HSE06 predicts that oxygen interstitial defect in amorphous In-Ga-Zn oxide of metal composition In:Ga:Zn = 1:1:2 (at a site where it rests at charge 0 as a peroxide ion, with O bonded to Ga at 2.13 Å, Zn at 2.16 Å, In at 2.22 Å, and O bonded to Ga at 1.91 Å, Zn at 2.10 Å, Zn at 2.11 Å, Fermi level at the conduction band minimum, against ½O2) (remark: a learned potential made the glass; not checked against measurements, and a related check on crystals missed; a single hole may be bound too weakly; one site in one model) has an energy of formation for charge state -1 of 0.61 eV.

DD-PBE0 gives chlorine interstitial defect in amorphous In-Ga-Zn oxide of metal composition In:Ga:Zn = 1:3:6 (at a site where it relaxes in charge state -1 to a chloride ion with Cl–Zn bond lengths of 2.41, 2.41 and 2.48 Å, Fermi level at the CBM, relative to ½Cl2) (remark: a learned potential made the glass; not checked against measurements; one site in one model; includes a lasting rearrangement of the glass) an energy of formation for charge state -1 of -1.81 eV.

r2SCAN predicts that an O vacancy near the interface of Al2O3 on 4H-SiC(0001) (3.1 Å into the amorphous Al2O3 from interface 2, the C face, (000-1), of 4H-SiC against Al2O3, at a site bonded to 3 Al, Fermi level at the VBM of 4H-SiC, against O2 molecules) (remark: one site in one model; a nearby site is lower; a lower state of another sort isn't counted; not checked against measurements) has a formation energy for a defect charge of 0 of 5.78 eV.

HISS predicts that self-trapped holes (a peroxide at charge +2) in amorphous Ga2O3 (on atoms within a few Å of an O site at the top of the valence band, originally bonded to Ga at 1.78 Å, Ga at 1.78 Å, Fermi level at the conduction band minimum, against the perfect film) (remark: a learned potential made the glass; not checked against measurements, and a related check on crystals missed; a single hole may be bound too weakly; one site in one model) has an energy of formation for charge state +1 of 3.88 eV.

optB88-vdW//rev-vdW-DF2 gives Al(CH3)2Cl2 adsorbed on the (110) facet of Al3Ta with Al as the terminating layer (remark: the same calculation in rev-vdW-DF2 missed its lab check) a formation energy relative to Al(s), CH4(g), HCl(g) and H2(g) of -3.17 eV.

r²SCAN+rVV10//rev-vdW-DF2 predicts that CNC(CH3)NC/Ru(0001) (remark: the same calculation in rev-vdW-DF2 missed its lab check) has a ΔE_form with CH4, NH3 and H2 gases as the energy reference of 5.28 eV.

rev-vdW-DF2 gives CCHC adsorbed on Rh(111) precovered with 2.0 CN per nm² (1.01 nm² cell) (remark: this method missed its lab check on clean surfaces) a formation energy w.r.t. CH4(g) + H2(g) of 3.95 eV and a change in E_ads with respect to the pristine surface (positive = less strongly bound) of 0.09 eV.

DD-PBE0 gives N on O's site in amorphous In-Ga-Zn oxide (In:Ga:Zn = 2:1:3) (at an O site originally bonded to Zn at 1.94 Å, Zn at 1.97 Å, In at 2.12 Å, In at 2.27 Å, Fermi level at the conduction band minimum, against ½N2 and ½O2) (remark: a learned potential made the glass; not checked against measurements, and a related check on crystals missed; one site in one model) an energy of formation for charge state +1 of 6.00 eV and an energy of formation for charge state -1 of 3.74 eV.

rev-vdW-DF2 predicts that SiHI2/Mo(111) (remark: this method missed its lab check; some starts fell apart, so it may be short-lived) has a ΔE_form with HI, SiH4 and H2 gases as the energy reference of -4.31 eV.

HISS gives substitutional F on the O site in amorphous Ga-Zn-O (Ga:Zn = 1:2) (replacing O that was bonded to Zn at 1.90, 1.92, 1.95 and 2.04 Å, Fermi energy at the conduction band edge, with respect to ½F2 and ½O2) (remark: a learned potential made the glass; not checked against measurements; one site in one model; the ion has left its site, so it's more like an interstitial near a neutral vacancy) an energy of formation for charge state -1 of -0.22 eV.

HSE06 predicts that substitutional Cl at the O site in low-density amorphous InGaZnO4 (ρ = 5.53 g/cm³) (site-averaged, EF at the CBM, relative to ½Cl2 and ½O2) (remark: a learned potential made the glass; not checked against measurements) has an energy of formation for charge state +1 of 1.59 eV.

r²SCAN+rVV10//rev-vdW-DF2 gives SiCl2CH2CHCH2 adsorbed on Si-terminated NiSi2(111) (remark: the same calculation in rev-vdW-DF2 missed its lab check) an E_f (vs. CH4(g), SiH4(g), HCl(g), H2(g)) of -0.20 eV.

rev-vdW-DF2 gives adsorbed N atom on Ni(111) (remark: this method missed its lab check) a formation energy w.r.t. NH3(g) + H2(g) of 0.58 eV.

r²SCAN+rVV10//rev-vdW-DF2 predicts that the cyclo-CCHCHCHCHCH adsorption structure on Ir(111) (remark: the same calculation in rev-vdW-DF2 missed its lab check) has a formation energy w.r.t. CH4(g) + H2(g) of 5.63 eV.

HSE06 predicts that interstitial H near the interface of nitrided SiO2 on the polar faces of 4H-SiC (1.2 Å into the amorphous SiO2 from interface 2, the C face, (000-1), of 4H-SiC against nitrided SiO2, bonded to 1 N at charge +1, bonded to 1 C at charge -1, Fermi level at the VBM of 4H-SiC, against H2 molecules) (remark: one site in one model; not checked against measurements) has a formation energy for a defect charge of +1 of -1.64 eV.

optB88-vdW//rev-vdW-DF2 predicts that CH3NHCH2 on Al/Co-terminated CoAl(110) (remark: the same calculation in rev-vdW-DF2 missed its lab check) has a ΔE_form with CH4, NH3 and H2 gases as the energy reference of 1.22 eV.